Calculated properties

r²SCAN+rVV10 predicts that molybdenum nitride trichloride (#2) has a ∂Eg/∂p of -67.4 meV/GPa, a computed band-gap deformation potential dE_g/d ln V of 0.92 eV, a computed volume deformation potential of the minimum direct band gap of 0.99 eV and a bulk modulus B of 13.7 GPa.